TASK predicts that a regular Si atom (as a self-trapping site) near the interface of monoclinic HfO2(001) on amorphous SiO2 (0.6 Å from interface 1 in a-SiO2, coordinated by 4 O) (remark: one site in one model; a metastable level in HSE06; the carrier is trapped on other atoms nearby; the same calculation in HSE06 missed its lab check) has a transition level above valence band of monoclinic HfO2 (+2/+1) of 0.41 eV, a transition level above valence band of monoclinic HfO2 (+1/0) of 0.34 eV and a transition level above valence band of monoclinic HfO2 (0/-1) of 5.38 eV.